First-principles data

According to LC-ωPBE, a Si dangling bond (backed by three C) near the interface of SiO2 on the polar faces of 4H-SiC (0.8 Å into the 4H-SiC from interface 1, the Si face, (0001), of 4H-SiC against SiO2, total charge 0, reaction: Si• + H2O → Si-OH + H) (remark: one path at one site in one model; the released atom ends up bonded, not free; not checked against measurements) has an E_IS − E(DB⁰) − E(H2O, gas) of -0.28 eV, a saddle-point energy relative to the neutral dangling bond and H2O at infinite separation of 1.06 eV and a final-state energy relative to the isolated neutral dangling bond and gas-phase H2O of -1.91 eV.
At the r2SCAN ΔSCF on r2SCAN+rVV10 geometries level, a surface Ru atom (bonded to 6 Al and 4 Ru, and to Cl of the adsorbate; level with the adsorbate-free surface's top heavy atom; one of 3 alike) beside reacted MoOCl4 (split into Cl3MoO (on Al and Ru) and Cl (on Al and Ru)) on clean RuAl(110) slab (coverage 1.00 per nm²) (remark: its lab check passed, but had no case like this; other products may be lower) shows a Ru 3d5/2 chemical shift referenced to the substrate's own Ru 3d5/2 line of -0.05 eV, a ΔBE_initial(Ru 3d5/2) vs. substrate peak of 0.07 eV and a core-hole screening contribution to the Ru 3d5/2 BE shift relative to the substrate signal of -0.12 eV.
According to PBEsol on HSE06 geometries, the (C_O + F_O) complex in monoclinic hafnia [P2_1/c] (charge +2, spin 1/2, on the O site with 3 Hf at a mean 2.08 Å and the O site with 3 Hf at a mean 2.08 Å, about C1 symmetry, nucleus: O with 3 Hf at 2.05 to 2.13 Å, 2.77 Å from the atom with the most spin) has an isotropic part of the ¹⁷O hyperfine tensor of -5.04 MHz, an anisotropic part b of the ¹⁷O hyperfine interaction (A∥ = a_iso + 2b) of -3.81 MHz and a spin density integrated over the atom's Voronoi cell of 0.030 electrons.
At the r2SCAN+rVV10 level, hydroxylated bixbyite In2O3(111) (3.4 bridging OH nm⁻²) after exchange of 3.4 OH nm⁻² for Br (1.78 nm² cell) shows a mean net atomic charge (Bader) of added Br with 2 In neighbors of -0.60 e and an average Br–In bond length of added Br bonded to 2 In of 2.790 Å.
According to LAK on r2SCAN geometries, a Ga atom (bonded to 4 O; 2.66 Å from the defect) at an O vacancy (charge +2; the missing O was bonded to 3 Ga; nearest metals Ga at 1.9 Å, Ga at 2.0 Å, Ga at 2.1 Å, Ga at 2.7 Å and Ga at 2.9 Å) in amorphous Ga2O3 (a-Ga2O3) (remark: such values missed their lab check; a learned potential made the glass) has a NQCC C_Q for Ga-71 of -16.1 MHz.
According to transition-state theory on rev-vdW-DF2//r2SCAN+rVV10, the reaction PH3 → PH2* + H* (with the H going to the surface's O, opening one of the surface's Si-O bonds) on dried a-SiO2 with strained, exposed Si sites and 1.4 free OH/nm² (1.45 nm² cell, gas at 10 Pa) (remark: this method missed its lab check on sticking probabilities; one patch of a glass that a learned potential made; the slab has a lower form) has an Arrhenius activation energy at 250 °C, relative to the adsorbed state of 0.89 eV, a log10 k_fwd (k_fwd in s⁻¹, adsorbed reactant) at 250 °C of 3.7, a log10 of the rate constant of the reverse reaction in s⁻¹ at 250 °C of -0.7 and a log10(r_fwd / s⁻¹) per site at 250 °C, reverse reaction neglected of -2.6.
At the rev-vdW-DF2//r2SCAN+rVV10 level, the reaction Zn(PMe3)* + 2 F* → Zn vacancy + ZnF2(PMe3)(g) at a top Zn atom (originally bonded to 4 F and 1 O) on fluorinated wurtzite ZnO(10-10), with 11.9 F per nm² (1.34 nm² cell) (remark: not checked against measurements; a state may be metastable; the surface is metastable, as it has a lower form) shows an energy cost of releasing the etch product from the surface into the gas phase of 2.38 eV.
At the rev-vdW-DF2 level, conversion of surface-bound cyclo[CH(O)CH2CH2CHCHCH2CH2CH] to cyclo[CCH2CH2CH(O)CHCH2CH2CH] by O adatoms, with OH* as co-product, on Ru(0001) (remark: not checked against measurements) shows a reaction energy for separately adsorbed reactants and products of 0.27 eV.
At the transition-state theory on r2SCAN+rVV10 level, the reaction MoOF4 → MoOF3* + F* on clean Pt(111) surface (1.07 nm² cell, gas at 10 Pa) (remark: this method missed its lab check on sticking probabilities; its electronic state is in doubt) shows a log10(ν / s⁻¹) of the reaction out of the adsorbed state at 250 °C of 12.1 and a log10 k_fwd (k_fwd in s⁻¹, adsorbed reactant) at 250 °C of 5.0.
At the r2SCAN level, a Ga atom (bonded to 4 O; 4.00 Å from the defect) at interstitial H (charge +1; as a hydroxyl; nearest metals Ga at 2.4 Å, In at 2.7 Å, Ga at 2.8 Å, Zn at 2.9 Å and Ga at 2.9 Å) in low-density non-crystalline InGaZnO4 (mass density 5.53 g/cm³) (remark: not checked against measurements; a learned potential made the glass; without the cell's charged background, about 0.2 eV higher per unit of positive charge; with the core hole its sign may differ) shows an initial-state ΔBE(Ga 1s) vs. the Ga mean in the defect-free film of 0.31 eV and an initial-state ΔBE(Ga 1s) vs. the same atom without the defect of 0.02 eV.
According to PBEsol on HSE06 geometries, the Ge_N defect in GaN (gallium(III) nitride) (charge +1, spin 1, about C3v symmetry, nucleus: Ga with 4 N at 1.92 to 1.96 Å, 4.98 Å from the atom with the most spin, mean of 6 alike) has a ⁶⁹Ga quadrupole coupling constant of -8.48 MHz and a spin density integrated over the atom's Voronoi cell of 0.009 electrons.
According to rev-vdW-DF2, Ir_4 on Si(111) terminated with 1 ML CH3, counted as one CH3 per top Si atom (unreacted with the surface) (remark: the same calculation in r2SCAN+rVV10 missed its lab check) has an energy of the heaped or upright form less the flat-lying form of -0.71 eV.